Simulation summary

Within r2SCAN meta-GGA, In replacing Tl (In(Tl)) (site 2 of 2) in NaTl₃Cu₄Te₂O₁₂ (#12) (site fraction 1/6) (remark: not the ground state) is found to have a total spin magnetic moment of the cell of 8 μ_B and a largest on-site spin moment of 0.660 μ_B.

Within GGA-PBEsol, S replacing F (S(F)) in BaMgBiF (#129) (site fraction 1/8) (remark: doubtful) is found to have a total spin magnetic moment of the cell of 0.950 μ_B.

A neutral native P interstitial (Pᵢ) in Ga₃AlP₄ (#2) (calculated in a cell of 32 atoms) was studied in r2SCAN meta-GGA (remark: doubtful: the moment doesn't fit the electron count, so bands are partly filled on this k-mesh), where its total spin magnetic moment of the cell equals 0.889 μ_B and its largest on-site spin moment equals 0.238 μ_B.

Within HSE06 hybrid DFT, P replacing O (P(O)) in fluorite plutonium dioxide (6.25% P doping) is found to have a total spin magnetic moment of the cell of 31 μ_B and a largest on-site spin moment of 3.656 μ_B.

Within vdW-DF-cx, I replacing Se (I(Se)) (site 1 of 3) in ZrSn₄S₇Se₃ (#156) (site fraction 1/9) (remark: doubtful) is found to have a total spin magnetic moment of the cell of 0.000 μ_B and a largest on-site spin moment of 0.000 μ_B.

Zr replacing Cd (Zr(Cd)) in chalcopyrite cadmium germanium phosphide (site fraction 1/16) was studied in r2SCAN+rVV10, where its total spin magnetic moment of the cell equals 2 μ_B and its largest on-site spin moment equals 0.719 μ_B.

Within GGA-PBEsol, Pd replacing Ag (Pd(Ag)) in stannite silver zinc tin sulfide (site fraction 1/8) (remark: doubtful) is found to have a total spin magnetic moment of the cell of 0.258 μ_B and a largest on-site spin moment of 0.093 μ_B.

Within GGA-PBEsol, a neutral missing Zn atom (v(Zn)) (site 1 of 3) in MgCd₂Zn₃S₆ (#8) (calculated in a cell of 36 atoms) (remark: doubtful: the moment doesn't fit the electron count, so bands are partly filled on this k-mesh) is found to have a total spin magnetic moment of the cell of 1 μ_B and a largest on-site spin moment of 0.131 μ_B.

Within PBEsol+D3(BJ), As replacing Se (As(Se)) in a sheet of Sn₃S₄Se₂ (25% As doping) (remark: doubtful) is found to have a total spin magnetic moment of the cell of 0.317 μ_B and a largest on-site spin moment of 0.126 μ_B.

A neutral native Po interstitial (Poᵢ) in RbIrPoO₆ (#149) (calculated in a cell of 27 atoms) was studied in DFT-LDA, where its total spin magnetic moment of the cell equals 2 μ_B and its largest on-site spin moment equals 0.356 μ_B.

Al replacing Si (Al(Si)) in CuInSiO₄ (#74) (site fraction 1/6) was studied in r2SCAN meta-GGA, where its total spin magnetic moment of the cell equals 1 μ_B and its largest on-site spin moment equals 0.243 μ_B.

Within BEEF-vdW, Fe substituting for In in In2Si2O7 (Fd-3m) (1 in 8) is found to have a total spin magnetic moment of the cell of 5 μ_B and a largest on-site spin moment of 3.967 μ_B.

Al replacing Cu (Al(Cu)) in 2H beta-CuCNS (site fraction 1/18) was studied in GGA-PBEsol, where its total spin magnetic moment of the cell equals 2 μ_B and its largest on-site spin moment equals 0.100 μ_B.

Within r2SCAN+rVV10, Se replacing Cu (Se(Cu)) (site 2 of 2) in BaCu₃O₄ (#65) (site fraction 1/12) is found to have a total spin magnetic moment of the cell of 3 μ_B and a largest on-site spin moment of 0.593 μ_B.

Within r2SCAN+rVV10, a neutral missing Cr atom (v(Cr)) in Ba₃CrO₅ (#140) (calculated in a cell of 36 atoms) is found to have a total spin magnetic moment of the cell of 2 μ_B and a largest on-site spin moment of 0.828 μ_B.

As replacing Se (As(Se)) (next to 1 Ga and 3 V) in V₃CoGaSe₈ (#160) (site fraction 1/16) was studied in DFT-LDA, where its total spin magnetic moment of the cell equals 5.057 μ_B and its largest on-site spin moment equals 0.817 μ_B.